With r2SCAN+rVV10 with HSE06 band edges, we obtain for SiSe2 (100) with a ScAl3N4 (010) [wurtzite (11-20)] overlayer a valence offset (film less substrate) of 0.354 eV and a conduction offset (film less substrate) of 2.74 eV. With r2SCAN, we obtain for B20 NiSi an energy of formation of -0.4 eV per atom. In the lab, NiSi (Pnma) shows a formation enthalpy of -20.6 kcal/mol, or -0.447 eV/atom (298 K). Calculations on AgScSe2 (0001) with an Ag2BaS2 (0001) overlayer, lattice match 2 with r2SCAN+rVV10 yield a work of separation of 1.22 J/m², a shortest distance across of 2.45 Å and an interface dipole of 0.725 eV. With r2SCAN+rVV10, we obtain for Pbcn CaNb2O6(100) on F-43m AlAs(110) a work of separation of 0.621 J/m², a shortest distance across of 1.78 Å and an interface dipole of -2.52 eV. Calculations on Nb (110) with a Nd (0001) overlayer with r2SCAN+rVV10 yield a work of separation of 2.78 J/m², a shortest distance across of 2.92 Å and a contact potential of -1.36 eV. With HSE06 + spin-orbit coupling, we obtain for the In0.0625Al0.1875Ga0.75N/In0.1875Ga0.8125N interface on In0.1875Ga0.8125N(0001) (remark: this method failed a lab check: barrier for holes) a hole barrier from the first layer into the second of -0.230 eV. With HSE06 with r2SCAN's spin-orbit shift, we obtain for a PtSTe/HfSSe heterobilayer a calculated lower sheet's gap of 1.41 eV and a calculated upper sheet's gap of 1.23 eV. Calculations on AlY on an a-Al2O3 substrate with r2SCAN (remark: a learned potential made the glass) yield a work function of the parted electrode of 2.98 eV and a unrelaxed work of separation of 2.56 J/m².